Computed values

According to HSE06 ΔSCF on r2SCAN geometries, the P_In-P_In associate in zinc-blende InP (F-43m) (charge -2, atom: P with 3 P at 2.16 to 2.23 Å, part of the defect) (remark: such values missed their lab check, which had only other elements; one k-point can split like atoms by about 0.3 eV) has a core-level P 2p binding-energy shift (relative to the perfect crystal) of 0.89 eV.

According to PBEsol ΔSCF on r2SCAN geometries, the point defect P_S in zinc-blende ZnS (F-43m) (charge +3, atom: P with 2 S at 2.17 to 2.18 Å and 2 Zn at 2.35 to 2.47 Å, part of the defect) (remark: such values missed their lab check, which had only other elements) has a core-level P 2p binding-energy shift (relative to P on S's site at charge -1) of 4.24 eV.

At the r2SCAN ΔSCF level, the Y_Zr-P_Si associate in zircon-type ZrSiO₄ (charge 0, atom: P with 4 O at 1.53 to 1.55 Å, part of the defect) (remark: such values missed their lab check, which had only other elements) shows a core-level P 2p binding-energy shift (relative to P on Si's site at charge +1) of -0.40 eV, an initial-state part of the P 2p shift (relative to P on Si's site at charge +1) of -0.43 eV and a final-state (screening) part of the P 2p shift (relative to P on Si's site at charge +1) of 0.03 eV.